Calculated properties

Compound; Functional; Remark; Hole barrier from the lower sheet into the upper [eV]
MoTeSe/CdPSe3 van der Waals heterostructure; r2SCAN+rVV10 with HSE06 band edges; this method failed a lab check: barrier for holes; -0.492
WTeSe/PdSe2 van der Waals heterostructure; r2SCAN+rVV10 with HSE06 band edges; this method failed a lab check: barrier for holes; -0.516
PtTeSe/Mo0.75W0.25Te2 van der Waals heterostructure; r2SCAN+rVV10 with HSE06 band edges; this method failed a lab check: barrier for holes; 0.397
PdS2/ZrSe2 van der Waals heterostructure; r2SCAN+rVV10 with HSE06 band edges; this method failed a lab check: barrier for holes; 0.256